Calculated properties

CH3OH* → CH2OH* + H* on Ir(111) with 2.5 Me-amd per nm² (1.61 nm² cell, Me-amd: N,N'-dimethylacetamidinate) was studied in optB88-vdW//rev-vdW-DF2 (remark: not checked against measurements), where its surface reaction energy ΔE, each adsorbate in its own cell equals 0.06 eV.

A C atom (bonded to 3 H and C; one of 4 alike) of intact adsorbed Hf(OEt)4 on α-cristobalite SiO2(101) with 4.9 Q³ silanols/nm² (θ = 0.61 nm⁻²) was studied in r2SCAN ΔSCF on r2SCAN+rVV10 geometries (remark: not checked against measurements; at best metastable, as a reacted form is lower), where its core-level C 1s binding-energy shift (relative to C bonded to 3 H and C in gaseous Hf(OEt)4) equals -0.26 eV and its initial-state part of the C 1s shift (relative to C bonded to 3 H and C in gaseous Hf(OEt)4) equals 0.29 eV.

Within B3LYP-D4/C-PCM with no outer waters, [Sc(C6H4O2)(H2O)4]+ in water (octahedral, singlet, ligand bound by 2 phenolic O; ligand, in any protonation state: catecholate) is found to have an O-H bond distance (most positive H) of 0.971 Å, a vibrational zero-point energy of 478.0 kJ/mol and a coordination number of the Sc center of 6.

An O atom (bonded to 2 Ga and 1 Zn at 1.85 to 2.01 Å) in a-InGaZnO (In:Ga:Zn = 2:3:1) (pristine structure from quench run 5) was studied in LAK on r2SCAN geometries (remark: such values missed their lab check; a learned potential made the glass), where its ¹⁷O NMR quadrupolar coupling parameter C_Q equals 5.64 MHz.

Within harmonic transition-state theory on RPBE//rev-vdW-DF2, SiH3Cl* → SiH2Cl* + H* on Cl-precovered Co/Si-terminated CoSi(100) (8.5 Cl/nm²) (slab cell with a surface area of 1.17 nm²) (remark: the surface itself rearranges) is found to have a log10 of the reactive sticking coefficient at 300 °C, neglecting site blocking by the layer of -22.1.

The Be_Ga–Mg_Ga center in wurtzite gallium mononitride (total magnetization (μB): 1 for q = -1, 0 for q = -2) was studied in DD-r2SCAN (remark: the pair isn't bound at some charges), where its ε(2−/−) − Ev equals 1.20 eV and its Ec − ε(2−/−) equals 2.49 eV.

Within HSE06 hybrid DFT, Re_Ta in LiNbO3-type lithium metatantalate is found to have a nearest-neighbor Re-O distance (charge state +2) of 1.78 Å, a Re displacement from the ideal lattice site, charge state +2 of 0.04 Å, a nearest-neighbor Re-O distance (charge state +1) of 1.78 Å, a Re displacement from the ideal lattice site, charge state +1 of 0.04 Å, a nearest-neighbor Re-O distance (charge state 0) of 1.88 Å and a Re displacement from the ideal lattice site, charge state 0 of 0.06 Å.

Within r2SCAN ΔSCF, the Sc_Zr–Ti_Zr center in monoclinic zirconium(IV) oxide in P21/c, No. 14 (charge -1, atom: Ti with 7 O at 1.83 to 2.37 Å, part of the defect) (remark: such values missed their lab check, which had only other elements) is found to have a Ti 2p core-level shift with respect to Ti_Zr in the 0 charge state of -0.28 eV, an initial-state component of the Ti 2p XPS chemical shift, referenced to titanium substituting for zirconium in the 0 charge state of -0.34 eV and a core-hole screening contribution to the Ti 2p binding-energy shift with respect to substitutional Ti_Zr with charge 0 of 0.06 eV.

A Ga atom (bonded to 4 O; 3.97 Å from the defect) at interstitial H (charge +1; as a hydroxyl; nearest metals In at 2.5 Å, In at 2.6 Å, Ga at 2.9 Å, In at 3.2 Å and In at 3.5 Å) in low-density a-InGaZnO4 (ρ = 5.53 g/cm³) was studied in LAK on r2SCAN geometries (remark: such values missed their lab check; a learned potential made the glass), where its ⁷¹Ga quadrupolar coupling constant C_Q equals 14.8 MHz.

The etch step (*N)2(*NH)Si(SH) + HF(g) + H2O(g) → (*N)2SiF(SH) + *NH2 + H2O(g) (HF breaking the Si-N back bond (to *NH), with H2O as the proton's relay) on (0001) face of beta-Si3N4 carrying 6.0 NH2 and 6.0 NH groups per square nanometer (A_cell = 1.50 nm²) was studied in r2SCAN+rVV10 (remark: not checked against measurements; a proton is already shared or passed in the adsorbed state), where its total binding energy of the two coadsorbed reactants relative to the free molecules and surface (negative if bound) equals -1.40 eV.

Cl at the [0001] Σ13 (31-40) symmetric tilt grain boundary in hcp Ru (one segregated atom for every 0.83 nm² of boundary) was studied in GGA-PBEsol (remark: only its sign in r2SCAN was checked against measurements), where its Rice-Wang embrittlement energy per solute atom, signed negative for embrittlers and positive for cohesion enhancers, solute at its lowest-energy site on either fracture surface equals -4.50 eV.

Mg on Ga's site next to Mg on Ga's site in beta-Ga2O3 in C2/m (charge 0, spin 1, on the Ga site with 4 O at a mean 1.84 Å and the Ga site with 6 O at a mean 2.00 Å, about C1 symmetry, nucleus: Mg with 6 O at 2.01 to 2.13 Å, part of the defect, 2.08 Å from the atom with the most spin) was studied in PBEsol on HSE06 geometries (remark: the isotropic part lacks core polarization), where its isotropic part of the ²⁵Mg hyperfine tensor equals 1.10 MHz and its anisotropic ²⁵Mg hyperfine coupling constant b (A∥ = a + 2b) equals -0.09 MHz.

tetragonal (P42/nmc) Hf0.5Zr0.5O2 with Ti on 12.5% of the cation sites (clamped to the polar phase's (001) plane at -2% biaxial strain, in its own lowest orientation, one quasi-random Hf14Zr14Ti4O64 cell) was studied in r2SCAN meta-GGA (remark: the same calculation in r2SCAN+rVV10 missed its lab check; the tetragonal cell is distorted, and is tetragonal only on average), where its mean static dielectric constant at fixed strain equals 33.8, its out-of-plane static permittivity at constant strain, with the four-fold axis perpendicular to the film equals 19.6, its ε_min^S (static, smallest principal value) equals 19.5, its second-largest principal static permittivity at constant strain equals 34.2 and its maximum principal static dielectric constant, strain-clamped equals 47.6.

Within HSE06 hybrid DFT, the Au_Si–Li_i center in c-elemental silicon (total magnetization (μB): 3 for q = +1, 2 for q = 0) (remark: the spin is unsure; such values missed their lab check) is found to have a reorganisation energy λ for q = +1, starting at the q = 0 equilibrium geometry of 0.09 eV, a S (q = +1, from the q = 0 geometry) of 3.9, an effective phonon energy ħΩ in charge state +1, along the +1/0 configuration coordinate of 24 meV, a reorganisation energy λ for q = 0, starting at the q = +1 equilibrium geometry of 0.10 eV, a S (q = 0, from the q = +1 geometry) of 3.9 and an effective phonon energy ħΩ in charge state 0, along the +1/0 configuration coordinate of 25 meV.

Within r2SCAN meta-GGA, a Zn atom (with a share of the trapped electrons; neighbours O at 1.98 and 1.99 Å; nearest metal Zn at 2.36 Å; 1.65 Å from the defect) at an O vacancy (charge 0; the missing O was bonded to 1 In and 3 Zn; nearest metals Zn at 1.6 Å, Zn at 2.1 Å, Zn at 2.3 Å, In at 2.6 Å and Zn at 3.3 Å) in amorphous In-Zn oxide (In:Zn = 1:5) (remark: such values missed their lab check; a learned potential made the glass) is found to have a QCC C_Q for Zn-67 of 39.5 MHz and a quadrupole asymmetry parameter η of 0.67.

A Zn atom (bonded to 5 O; 3.91 Å from the defect) at an O vacancy with one H 4.1 Å away (charge -1; as H on metal; the missing O was bonded to 1 In and 3 Zn; the metals nearest to the vacant site are In at 1.4 Å, Zn at 1.8 Å, Zn at 2.1 Å, Zn at 2.7 Å and Zn at 3.3 Å) in a-InZnO (In:Zn = 1:3) was studied in r2SCAN meta-GGA (remark: not checked against measurements; a learned potential made the glass; it may ionize in a larger cell; metals trap two of the electrons, and in HSE06 such forms are almost never as stable as charge +1; without the cell's charged background, about 0.2 eV higher per unit of positive charge; with the core hole its sign may differ), where its ΔEB(Zn 1s, initial state) with respect to the pristine-film Zn average equals -0.38 eV and its initial-state Zn 1s core-level shift (CLS) from the same atom's binding energy in the pristine structure equals -0.11 eV.